Task: estimate the binary-encounter-Bethe (BEB) theory on G0W0 levels//ωB97X-D3(BJ) result for gaseous B(SiMe3)Cl2 (name: dichloro(trimethylsilyl)borane) (remark: this method missed its lab check).
Answer: peak total electron-impact ionization cross section 21.7 Å²

Q: What does HSE give for an O vacancy with added 2 H near the interface of SiO2 on Si0.75Ge0.25(110) strained to Si (0.3 Å into the amorphous SiO2 from interface 1) (remark: one site in one model; not checked against measurements)?
A: The passivation reaction energy (negative if exothermic) exchanging atoms with H2 molecules (Fermi level at mid-gap of Si0.75Ge0.25) is -0.53 eV.

Q: What does LAK on r²SCAN geometries give for an In atom (with a share of the trapped electrons; neighbours O at 2.04, 2.09 and 2.11 Å; nearest metal In at 2.88 Å; 1.65 Å from the defect) at an O vacancy (charge 0; the missing O was bonded to 3 In; nearest metals In at 1.6 Å, In at 1.7 Å, In at 2.0 Å and In at 3.8 Å) in amorphous In-Zn-O with In:Zn = 5:1 (remark: such values missed their lab check, which had only other elements; a learned potential made the glass)?
A: The quadrupole coupling C_Q of ¹¹⁵In is -151 MHz and the field-gradient asymmetry η is 0.16.

Task: estimate the RPBE on r²SCAN+rVV10 geometries result for a wurtzite Al0.67Sc0.33N(0001) film sandwiched between Ti-terminated TiN(111) electrodes under short-circuit conditions (8 cation planes thick, ordered alloy with zigzag chains of the rarer cation, rock-salt TiN strained to fit the film, single domain, with Si in place of all the outermost cations at its top interface, at the bottom electrode) (remark: the same calculation in r2SCAN+rVV10 missed its lab check; the electrode is strained by up to 5.6%; an interface reacted; carriers spilled into the film in r2SCAN+rVV10, so barriers and fields reflect a pinned band edge, not the interface; includes any change in the interface's bonding).
Answer: change in the electron barrier on polarization switching (pointing away from the electrode minus toward it) -1.17 eV

Q: What does r²SCAN+rVV10 give for B on Sb's site in Al4Sb3As (space group P-43m) (an ordered alloy)?
A: The Bader charge of the B atom (defect charge -1) is -2.67 e and the Bader charge of the B atom (defect charge -2) is -2.93 e.

Task: estimate the r²SCAN result for the C–vacancy complex in hafnium (space group P63/mmc) (vacancies in equilibrium, under 1 bar each of CH4 and H2, if no compound forms) (remark: not checked against measurements; a site further from the vacancy may bind it more; beyond the dilute limit, so only a formal value).
Answer: log10 of the solubility in C atoms per host atom (800 °C) -0.3

Q: What does LC-ωPBE-D3(BJ)/SMD//B3LYP-D4 give for the aqueous cleavage of the Ge-O bond of Ge(GeH3)3-OH (a cluster model of germanium) by acid hydrolysis with H3O⁺ (3 further explicit waters, etchant at 1 mol/L, associative path) (remark: this method missed its lab check; the change with temperature is unreliable; the vibrations don't confirm a saddle)?
A: The log10 of the Eyring rate per bond in s⁻¹ (80 °C, 1 mol/L of etchant) is 6.6 and the log10 of the Eyring rate per bond in s⁻¹ (160 °C, 1 mol/L of etchant) is 6.0.

Task: estimate the r²SCAN ΔSCF on HSE06 geometries result for a Si atom (bonded to 1 H at 1.45 Å and 3 O at 1.63 to 1.64 Å; bonded to the added H; 0.6 Å into the amorphous SiO2 from the interface) at interstitial H (charge -1; 1.5 Å into the amorphous SiO2 from the interface) in a stack of amorphous HfO2 on amorphous SiO2 (remark: atoms' shifts narrowly missed their lab check; one small model of the interface; the frozen core made Si's shifts 12% too large in test molecules).
Answer: core-level Si 2p binding-energy shift (relative to the same atom without the defect) -1.26 eV